Simulation summary

According to r²SCAN + transition-state theory with r²SCAN vibrations, monoclinic Al₈Mo₃ (space group C2/m) (Mo excess of 0.2 at.%, monoclinic cell setting with β = 101°) (remark: this method missed its lab check on diffusion in compounds; a lower path may exist) has a -d ln D/d(1/kBT) at 300 °C, D being the net-transport (not tracer) diffusivity of Al along b of 2.38 eV, a log10 D_Al (cm²/s) at 100 °C, ∥ b, net transport, not tracer of -34.3, a log10 D_Al (cm²/s) at 300 °C, ∥ b, net transport, not tracer of -23.3, a log10 D_Al (cm²/s) at 400 °C, ∥ b, net transport, not tracer of -20.2, a pre-exponential factor of the net-transport (non-tracer) diffusion coefficient of Al along the b axis of 0.004 cm²/s and an activation volume for net-transport (non-tracer) diffusion of Al along the b axis of 0.62 atomic volumes.
According to RPBE + transition-state theory with r²SCAN vibrations, cubic zirconium trialuminide (space group Pm3̄m) (0.2 at.% Zr-rich) (remark: the same calculation in r2SCAN missed its lab check on diffusion in compounds; a lower path may exist) has a diffusion activation energy Q of Al for net transport, not tracer diffusion, at 300 °C of 1.23 eV, a log₁₀ of the Al diffusivity for net mass transport (not the tracer diffusivity) in cm²/s at 100 °C of -19.5, a log₁₀ of the Al diffusivity for net mass transport (not the tracer diffusivity) in cm²/s at 300 °C of -13.7 and a log₁₀ of the Al diffusivity for net mass transport (not the tracer diffusivity) in cm²/s at 400 °C of -12.1.
According to r²SCAN + transition-state theory with r²SCAN vibrations, trigonal Ni₂Al₃ (space group P3̄m1) (exactly stoichiometric) (remark: this method missed its lab check on diffusion in compounds; leaves out a mechanism that could be faster; a lower path may exist) has an in-plane (basal) diffusion activation energy Q of Al at 300 °C (net atomic transport, not tracer) of 3.63 eV, a lg(D⊥c/(cm²/s)) of Al, net-transport non-tracer diffusivity, T = 100 °C of -50.1, a lg(D⊥c/(cm²/s)) of Al, net-transport non-tracer diffusivity, T = 300 °C of -33.1, a lg(D⊥c/(cm²/s)) of Al, net-transport non-tracer diffusivity, T = 400 °C of -28.3, a D0 of Al for net transport (not tracer), ⟂ c of 0.07 cm²/s and a basal-plane activation volume ΔV* of the net-transport diffusion coefficient of Al (not the tracer coefficient) of 0.52 atomic volumes.
According to PBEsol + transition-state theory with r²SCAN vibrations, hexagonal Al₅W (space group P6₃22) (0.2 at.% W-rich) (remark: the same calculation in r2SCAN missed its lab check on diffusion in compounds; a lower path may exist) has an activation energy for net-transport (non-tracer) diffusion of Al along the c axis at 300 °C of 1.93 eV, a log10 of the mass-transport (non-tracer) diffusion coefficient of Al along the c axis in cm²/s at 100 °C of -27.7, a log10 of the mass-transport (non-tracer) diffusion coefficient of Al along the c axis in cm²/s at 300 °C of -18.7 and a log10 of the mass-transport (non-tracer) diffusion coefficient of Al along the c axis in cm²/s at 400 °C of -16.2.
At the r²SCAN + transition-state theory with r²SCAN vibrations level, ZrAl (space group Cmcm) (stoichiometric crystal) (remark: this method missed its lab check on diffusion in compounds; a lower path may exist) shows an activation energy for net-transport (non-tracer) diffusion of Al along the c axis at 300 °C of 3.29 eV, a log10 of the mass-transport (non-tracer) diffusion coefficient of Al along the c axis in cm²/s at 100 °C of -45.4, a log10 of the mass-transport (non-tracer) diffusion coefficient of Al along the c axis in cm²/s at 300 °C of -29.9, a log10 of the mass-transport (non-tracer) diffusion coefficient of Al along the c axis in cm²/s at 400 °C of -25.6, a D0,c(Al), net-transport diffusivity, not tracer of 0.1 cm²/s and an activation volume for net-transport (non-tracer) diffusion of Al along the c axis of 0.62 atomic volumes.
At the r²SCAN + transition-state theory with r²SCAN vibrations level, tetragonal copper dialuminide (space group I4/mcm) (exactly stoichiometric) (remark: this method missed its lab check on diffusion in compounds; a lower path may exist) shows an activation energy for net-transport (non-tracer) diffusion of Al along the c axis at 300 °C of 1.79 eV, a log10 of the mass-transport (non-tracer) diffusion coefficient of Al along the c axis in cm²/s at 100 °C of -25.7, a log10 of the mass-transport (non-tracer) diffusion coefficient of Al along the c axis in cm²/s at 300 °C of -17.3, a log10 of the mass-transport (non-tracer) diffusion coefficient of Al along the c axis in cm²/s at 400 °C of -15.0, a D0,c(Al), net-transport diffusivity, not tracer of 0.03 cm²/s and an activation volume for net-transport (non-tracer) diffusion of Al along the c axis of 1.12 atomic volumes.
According to RPBE + transition-state theory with r²SCAN vibrations, tetragonal Re₂Al (space group I4/mmm) (0.2 at.% Al-rich) (remark: the same calculation in r2SCAN missed its lab check on diffusion in compounds; a lower path may exist) has an in-plane (basal) diffusion activation energy Q of Al at 300 °C (net atomic transport, not tracer) of 3.28 eV, a lg(D⊥c/(cm²/s)) of Al, net-transport non-tracer diffusivity, T = 100 °C of -47.9, a lg(D⊥c/(cm²/s)) of Al, net-transport non-tracer diffusivity, T = 300 °C of -32.5 and a lg(D⊥c/(cm²/s)) of Al, net-transport non-tracer diffusivity, T = 400 °C of -28.2.
At the r²SCAN + transition-state theory with r²SCAN vibrations level, orthorhombic Al₃Ni (space group Pnma) (0.2 at.% Al-rich) (remark: this method missed its lab check on diffusion in compounds; leaves out a mechanism that could be faster; a lower path may exist) shows a -d ln D/d(1/kBT) at 300 °C, D being the net-transport (not tracer) diffusivity of Al along b of 2.14 eV, a log10 D_Al (cm²/s) at 100 °C, ∥ b, net transport, not tracer of -30.5, a log10 D_Al (cm²/s) at 300 °C, ∥ b, net transport, not tracer of -20.4, a log10 D_Al (cm²/s) at 400 °C, ∥ b, net transport, not tracer of -17.6, a pre-exponential factor of the net-transport (non-tracer) diffusion coefficient of Al along the b axis of 0.02 cm²/s and an activation volume for net-transport (non-tracer) diffusion of Al along the b axis of 0.08 atomic volumes.
According to RPBE + transition-state theory with r²SCAN vibrations, tetragonal Al₄Ca (space group I4/mmm) (0.2 at.% Al-rich) (remark: the same calculation in r2SCAN missed its lab check on diffusion in compounds; a lower path may exist) has an in-plane (basal) diffusion activation energy Q of Al at 300 °C (net atomic transport, not tracer) of 0.82 eV, a lg(D⊥c/(cm²/s)) of Al, net-transport non-tracer diffusivity, T = 100 °C of -13.9, a lg(D⊥c/(cm²/s)) of Al, net-transport non-tracer diffusivity, T = 300 °C of -10.1 and a lg(D⊥c/(cm²/s)) of Al, net-transport non-tracer diffusivity, T = 400 °C of -9.0.
At the r²SCAN + transition-state theory with r²SCAN vibrations level, Al3Nb (space group I4/mmm) (stoichiometric crystal, D022 structure) (remark: this method missed its lab check on diffusion in compounds; leaves out a mechanism that could be faster; a lower path may exist) shows an activation energy for net-transport (non-tracer) diffusion of Al along the c axis at 300 °C of 3.41 eV, a log10 of the mass-transport (non-tracer) diffusion coefficient of Al along the c axis in cm²/s at 100 °C of -46.7, a log10 of the mass-transport (non-tracer) diffusion coefficient of Al along the c axis in cm²/s at 300 °C of -30.7, a log10 of the mass-transport (non-tracer) diffusion coefficient of Al along the c axis in cm²/s at 400 °C of -26.2, a D0,c(Al), net-transport diffusivity, not tracer of 0.2 cm²/s and an activation volume for net-transport (non-tracer) diffusion of Al along the c axis of 1.12 atomic volumes.
According to RPBE + transition-state theory with r²SCAN vibrations, hexagonal Al₃Y (space group P6₃/mmc) (exactly stoichiometric) (remark: the same calculation in r2SCAN missed its lab check on diffusion in compounds; a lower path may exist) has an in-plane (basal) diffusion activation energy Q of Al at 300 °C (net atomic transport, not tracer) of 3.15 eV, a lg(D⊥c/(cm²/s)) of Al, net-transport non-tracer diffusivity, T = 100 °C of -41.5, a lg(D⊥c/(cm²/s)) of Al, net-transport non-tracer diffusivity, T = 300 °C of -26.7 and a lg(D⊥c/(cm²/s)) of Al, net-transport non-tracer diffusivity, T = 400 °C of -22.5.
According to r²SCAN + transition-state theory with r²SCAN vibrations, cubic Zr₃Al (space group Pm3̄m) (0.2 at.% Al-rich) (remark: this method missed its lab check on diffusion in compounds; leaves out a mechanism that could be faster; a lower path may exist) has a diffusion activation energy Q of Al for net transport, not tracer diffusion, at 300 °C of 2.85 eV, a log₁₀ of the Al diffusivity for net mass transport (not the tracer diffusivity) in cm²/s at 100 °C of -42.0, a log₁₀ of the Al diffusivity for net mass transport (not the tracer diffusivity) in cm²/s at 300 °C of -28.6, a log₁₀ of the Al diffusivity for net mass transport (not the tracer diffusivity) in cm²/s at 400 °C of -24.9, a diffusion prefactor D0 for net transport of aluminum, not tracer of 0.0002 cm²/s and a diffusion activation volume of Al, net mass transport rather than tracer of 0.64 atomic volumes.
At the r²SCAN + transition-state theory with r²SCAN vibrations level, cubic Al₃Lu (space group Pm3̄m) (exactly stoichiometric) (remark: this method missed its lab check on diffusion in compounds; a lower path may exist) shows a diffusion activation energy Q of Al for net transport, not tracer diffusion, at 300 °C of 2.15 eV, a log₁₀ of the Al diffusivity for net mass transport (not the tracer diffusivity) in cm²/s at 100 °C of -29.2, a log₁₀ of the Al diffusivity for net mass transport (not the tracer diffusivity) in cm²/s at 300 °C of -19.1, a log₁₀ of the Al diffusivity for net mass transport (not the tracer diffusivity) in cm²/s at 400 °C of -16.3, a diffusion prefactor D0 for net transport of aluminum, not tracer of 0.6 cm²/s and a diffusion activation volume of Al, net mass transport rather than tracer of 0.48 atomic volumes.
According to RPBE + transition-state theory with r²SCAN vibrations, cubic scandium trialuminide (space group Pm3̄m) (exactly stoichiometric) (remark: the same calculation in r2SCAN missed its lab check on diffusion in compounds; a lower path may exist) has a diffusion activation energy Q of Al for net transport, not tracer diffusion, at 300 °C of 1.98 eV, a log₁₀ of the Al diffusivity for net mass transport (not the tracer diffusivity) in cm²/s at 100 °C of -28.3, a log₁₀ of the Al diffusivity for net mass transport (not the tracer diffusivity) in cm²/s at 300 °C of -18.9 and a log₁₀ of the Al diffusivity for net mass transport (not the tracer diffusivity) in cm²/s at 400 °C of -16.3.
At the r²SCAN + transition-state theory with r²SCAN vibrations level, trigonal Pt₂Al₃ (space group P3̄m1) (0.2 at.% Al-rich) (remark: this method missed its lab check on diffusion in compounds; a lower path may exist) shows an in-plane (basal) diffusion activation energy Q of Al at 300 °C (net atomic transport, not tracer) of 1.94 eV, a lg(D⊥c/(cm²/s)) of Al, net-transport non-tracer diffusivity, T = 100 °C of -28.6, a lg(D⊥c/(cm²/s)) of Al, net-transport non-tracer diffusivity, T = 300 °C of -19.5, a lg(D⊥c/(cm²/s)) of Al, net-transport non-tracer diffusivity, T = 400 °C of -17.0, a D0 of Al for net transport (not tracer), ⟂ c of 0.004 cm²/s and a basal-plane activation volume ΔV* of the net-transport diffusion coefficient of Al (not the tracer coefficient) of -0.54 atomic volumes.
According to r²SCAN + transition-state theory with r²SCAN vibrations, orthorhombic Cu₃Al (space group Pmmn) (exact stoichiometry, axes chosen so that b > a) (remark: this method missed its lab check on diffusion in compounds; leaves out a mechanism that could be faster; a lower path may exist) has an activation energy for net-transport (not tracer) diffusion of Al along the a axis at 300 °C of 2.22 eV, a log10 D_Al (cm²/s) at 100 °C, ∥ a, net transport, not tracer of -31.4, a log10 D_Al (cm²/s) at 300 °C, ∥ a, net transport, not tracer of -21.0, a log10 D_Al (cm²/s) at 400 °C, ∥ a, net transport, not tracer of -18.1, a D0 of Al along the a axis for net transport (not tracer diffusion) of 0.04 cm²/s and a ΔV* for Al diffusion ∥ a (net transport, not tracer) of 0.89 atomic volumes.